DFT results

Within HSE, V_In near the Al2O3/In-terminated InP(001) interface (InP side of interface 1 (upper cation-terminated (001) face, against Al2O3), 3.5 Å deep, coordinated by 4 P) (remark: one site in one model; one charge is only metastable; the defect moves or rebonds away from this site; this method missed its lab check; includes rebonding) is found to have an optical (vertical) defect level for charge +1 → 0, referenced to the valence band edge of InP of 1.77 eV, an E_relax after vertical transition (+1 → 0) of 0.41 eV, an optical (vertical) defect level for charge 0 → +1, referenced to the valence band edge of InP of 0.58 eV, an E_relax after vertical transition (0 → +1) of 0.78 eV and a mass-weighted distortion ΔQ (+1/0) of 15.0 amu^½ Å.